Simulation summary

crystal & method & remark & φ_Bn [eV] & φ_Bp [eV] \\
\hline
Cu(110)/1L MoSSe (Se side down) junction & r2SCAN+rVV10 with HSE06 band edges & this method failed a lab check: a barrier's change between two contacts, against spectra & 0.701 & 1.25 \\
Ag(111) (Fm-3m)/SrCO3(100) (Pnma) contact & r2SCAN+rVV10 with HSE06 band edges & this method failed a lab check: a barrier's change between two metals on one substrate & 2.97 & 3.43 \\
Ta(100) (Im-3m)/Fe2O3(01-12) (R-3c) contact & r2SCAN+rVV10 with HSE06 band edges & this method failed a lab check: a barrier's change between two metals on one substrate & 1.06 & 2.38 \\
ScPt3(110) (Pm-3m)/BaTi2O5(10-1) (C2) contact & r2SCAN+rVV10 with HSE06 band edges & this method failed a lab check: a barrier's change between two metals on one substrate & 0.294 & 3.28 \\